Simulation summary

Calculations on an Os_{Zr} center in monoclinic ZrO2 (charge -3, spin 1/2, about C1 symmetry, nucleus: Zr with 7 O at 2.06 to 2.22 Å, 3.55 Å from the atom with the most spin) with DD-PBE0 on HSE06 geometries (remark: hardly checked against measurements for such a metal; this charge is never the stable one; the isotropic part is numerically unsure by about 3 MHz; the isotropic part lacks core polarization) yield an isotropic ⁹¹Zr hyperfine coupling a of -5.50 MHz.
With HSE, we obtain for the Ga_{Hf}–W_{Hf} center in HfZrO4 (space group Pc) (polar orthorhombic phase, Hf and Zr in alternate (001) planes, charge -1, spin 1, about C1 symmetry, nucleus: Zr with 7 O at 2.08 to 2.29 Å, 3.38 Å from the atom with the most spin) (remark: hardly checked against measurements for such a metal; the isotropic part is numerically unsure by about 3 MHz; the isotropic part lacks core polarization) an isotropic ⁹¹Zr hyperfine coupling a of -6.44 MHz.
Calculations on the Lu_{Hf}–Zr_{Hf} center in monoclinic HfO2 (space group P2_1/c) (charge +1, spin 1, about C1 symmetry, nucleus: Zr with 7 O at 2.07 to 2.18 Å, part of the defect, 3.69 Å from the atom with the most spin) with DD-PBE0 on HSE06 geometries (remark: the isotropic part is numerically unsure by about 3 MHz; the isotropic part lacks core polarization) yield an isotropic ⁹¹Zr hyperfine coupling a of 5.70 MHz.